Simulation summary

Crystal & Space group & Method & Enthalpy of formation [eV atom⁻¹] \\
\hline
BiTiO$_{3}$ & R$\bar{3}$c & DFT-PBEsol & -2.10 \\